Simulation summary

We ran GGA-PBEsol on a (001)-oriented ε-Ti2N surface (4.5-Å-thick slab) and found that its surface energy is 2.9 J/m².
We ran OFR2 on tetragonal Ta2Ge [No. 140] and found that its mean density of states in a window of roughly ±0.4 eV centred on E_F is 0.596 states/eV per atom.
We ran GGA-PBEsol on TaRu2 [I41/amd] and found that its mean density of states in a window of roughly ±0.4 eV centred on E_F is 0.922 states/eV per atom, its isotropic shear modulus μ (Hill approximation) is 113.7 GPa, its Young's modulus (Voigt–Reuss–Hill average) is 301.5 GPa, its c11 is 392.3 GPa, its c12 is 251.7 GPa and its c13 is 225.4 GPa.
When orthorhombic AlGa3BAs5 [No. 44] is calculated with r2SCAN+D3(BJ), the E_form is -0.3 eV atom⁻¹.
We ran HSE06 on Br substituting for Se (site 1 of 5) in a sheet of NbW4S5Se5 (1 in 10) and found that its calculated largest energy gap near the Fermi level is 1.738 eV and its calculated energy gap between occupied and unoccupied states is 0.000 eV.
When hexagonal V2NAs [No. 194] is calculated with r2SCAN+rVV10 (remark: doubtful: it includes the strain energy of another functional's geometry), the E_form is -0.9 eV atom⁻¹.
When cubic ordered Cd0.25Hg0.75S [No. 215] is calculated with r²SCAN, the mass density is 6.729 g cm⁻³, the ⟨d_NN⟩ is 2.557 Å, the cell length a is 5.924 Å and the mean S–neighbor distance (4 nearest neighbors) is 2.565 Å.
We ran PET-OMat-S (machine-learned potential) on Co substituting for Si in B20 NiSi [P213] (1 in 16) and found that its substitutional energy is -1.2 eV.
When monoclinic OsCs2O2F4 [No. 12] is calculated with HSE06, the calculated energy gap between occupied and unoccupied states is 3.162 eV.
When a Te atom occupying a Si lattice site (site 1 of 3) in moissanite-6H (SiC) (substitution level 1/24) is calculated with HSE06, the substitutional energy is 8.0 eV.
When a (111)-oriented cubic SnFe3 surface [No. 221] (4.3-Å-thick slab) is calculated with LDA, the calculated E_gap is 0.0 eV.
When a (11-20)-oriented rhombohedral ZrHfCS surface [No. 160] (8.4-Å-thick slab) is calculated with r²SCAN, the mean density of states in a window of roughly ±0.2 eV centred on E_F is 0.370 states/eV per atom.
We ran r2SCAN0 on N substituting for O in CoB2SnO6 [R-3] (1 in 18) (remark: doubtful) and found that its calculated largest energy gap near the Fermi level is 3.978 eV.
When a neutral Rh-site vacancy (site 1 of 2) in tetragonal Al2RhRu2Ta [No. 99] (48-site supercell) is calculated with r²SCAN, the average outward displacement of the defect's nearest neighbors is -0.008 Å and the maximum host-atom displacement is 0.101 Å.
When a neutral Sb vacancy (5-fold site) in HfSb2 [P4/nmm] (24-atom cell, Sb-rich) is calculated with optB88-vdW (remark: doubtful: it includes the strain energy of another functional's geometry), the E_f is 2.5 eV.
We ran rVV10 on a neutral S-site vacancy in orthorhombic BSF [No. 38] (24-site supercell) and found that its average outward displacement of the defect's nearest neighbors is -0.403 Å and its maximum host-atom displacement is 0.489 Å.